Simulation summary

optB86b-vdW predicts that a bilayer of GaSe-type GaInSe2 (Se-Ga-In-Se from the bottom) on ZrSe2 in AbC BccB stacking (sites labeled bottom to top, uppercase for anions and lowercase for cations, strained to the same lattice parameter) (remark: not checked against measurements) has an E$_{v}$ vs. top-surface vacuum level of -6.042 eV and a conduction band edge E$_{c}$ relative to the vacuum level on the upper side of -5.505 eV.

optB86b-vdW gives a bilayer of boron phosphide on WSSe (Se-W-S from the bottom) in AbA Bc stacking (sites labeled bottom to top, uppercase for anions and lowercase for cations, strained to the same lattice parameter) (remark: not checked against measurements) an E$_{v}$ vs. top-surface vacuum level of -5.331 eV and a conduction band edge E$_{c}$ relative to the vacuum level on the upper side of -4.456 eV.

LDA gives a parallel bilayer of Bi2SeTe2 in AbCaB AbCaB stacking (anion positions in capital letters, lowest atomic plane first) (remark: not checked against measurements) an E$_{v}$ vs. top-surface vacuum level of -5.300 eV and a conduction band edge E$_{c}$ relative to the vacuum level on the upper side of -4.785 eV.

HSE06 on r²SCAN+rVV10 geometries gives a bilayer of H-WSTe (Te-W-S from the bottom) on H-WSTe (S-W-Te from the bottom) in AbA BaB stacking (sites lettered from the bottom, anions in capitals) (remark: not checked against measurements) a valence band maximum at the Γ point with respect to the top-surface vacuum level of -6.072 eV, a layer-projected weight of the valence band maximum (VBM) on layer 1 from the bottom of 50 %, a layer-projected weight of the valence band maximum (VBM) on layer 2 from the bottom of 50 %, a conduction band minimum at 0.59 of the way along Γ–K relative to the top vacuum level of -4.578 eV, a fraction of the CBM probability density in layer 1 from the bottom of 50 % and a fraction of the CBM probability density in layer 2 from the bottom of 50 %.

LDA gives two-layer CdCl$_{2}$ in parallel orientation (bottom layer AbC, top layer BcA) (anion positions in capital letters, lowest atomic plane first) (remark: not checked against measurements) an E$_{v}$ vs. top-surface vacuum level of -7.962 eV and a conduction band edge E$_{c}$ relative to the vacuum level on the upper side of -4.254 eV.

rev-vdW-DF2 gives monolayer AlTe isostructural with GaSe, on a monolayer of polar In$_{2}$S$_{3}$ isostructural with α-In$_{2}$Se$_{3}$ (GaSe-type AlTe on the fourfold side of the polar layer, 1×1 on 1×1, polar layer strained, dipole pointing toward it) (remark: not checked against measurements) an E$_{v}$ vs. top-surface vacuum level of -5.445 eV and a conduction band edge E$_{c}$ relative to the vacuum level on the upper side of -4.661 eV.

LDA predicts that single-layer HfSe$_{2}$ capped with an oppositely oriented MgBr$_{2}$ monolayer in the AbC AcB arrangement (sites labeled bottom to top, uppercase for anions and lowercase for cations, strained to the same lattice parameter) (remark: not checked against measurements) has an E$_{v}$ vs. top-surface vacuum level of -5.494 eV and a conduction band edge E$_{c}$ relative to the vacuum level on the upper side of -5.094 eV.

LDA predicts that a parallel bilayer of CdI2-type ZnCl2 on GaS in AbbA CaB stacking (sites labeled bottom to top, uppercase for anions and lowercase for cations, strained to the same lattice parameter) (remark: not checked against measurements) has an E$_{v}$ vs. top-surface vacuum level of -6.318 eV and a conduction band edge E$_{c}$ relative to the vacuum level on the upper side of -3.880 eV.